| crystal | symmetry | case | functional | result |
|---|---|---|---|---|
| SnHg3S3Te | Pmm2 | - | DFT-PBEsol | density of states within about 0.2 eV of the Fermi level 0.254 states/eV per atom |
| IrPdGeSi | Pm | +1.2% biaxial strain in the (100) plane | DFT (LDA) | density of states within about 0.2 eV of the Fermi level 0.172 states/eV per atom; energy relative to the unstrained cell 3.990 meV/atom; mean in-plane stress, positive in tension 3.656 GPa |
| PbCdSnTe4 | R3m | - | DFT-PBEsol | volume 30.3 Å³ per atom |
| hexagonal ordered W0.25Mo0.75S2 | P-6m2 | +2% biaxial strain in the (0001) plane, other dimensions held | HSE06@PBE | theoretical band gap 1.22 eV |